First-principles data

We ran r2SCAN meta-GGA on the (103) surface of HfO2 (space group P42/nmc) and found that its surface energy is 1.35 J/m2.

We ran r2SCAN+U+rVV10 on CuMg(OH)$_4$ (space group P2$_1$/c) and found that its formation energy from the elements is -1.42 eV atom⁻¹.

When Pd$_3$Au$_2$Hg$_2$Cd$_4$ (space group I4/mmm) is calculated with r2SCAN meta-GGA, the net spin moment is 0.00 μB/atom.

When Ni$_9$Ir$_3$Ge$_{11}$B (space group Pm) is calculated with a learned potential, on a structure that the potential relaxed and DFT didn't, the volume after relaxation with a machine-learning interatomic potential instead of DFT is 13.47 Å³/atom, the energy of formation ΔE$_f$ from a machine-learned interatomic potential at the geometry optimized with that potential rather than DFT is -0.281 eV atom⁻¹ and the MLP-predicted formation energy with respect to competing phases for a structure relaxed by the MLP only, without DFT is 59 meV/atom.